Calculations on tetragonal SiS2 with r2SCAN+rVV10 yield a hole effective mass in the heaviest direction of 1.31 mₑ, an energy separation to the next band at the valence band maximum of 0.64 eV, a minimum energy separation to the next conduction band for states near the CBM of 1.16 eV and a smallest energy separation to the next band among states near the valence band maximum of 0.33 eV.

Calculations on LiSc2Os (Fm-3m) with linear response in PBEsol yield an electron-phonon coupling constant of 0.35.

In the lab, NbO2 (I41/a) shows a static permittivity of 28 (low-temperature phase (distorted rutile), in the basal plane, 298 K, IR reflectance oscillator fit). Calculations on alpha-NbO2 (I41/a) with r2SCAN meta-GGA yield a static dielectric constant κ of 30.9.

Calculations on Ba4Zn5As2O6 (I4/mmm) with r2SCAN meta-GGA yield a V/N of 17.6 Å³ per atom.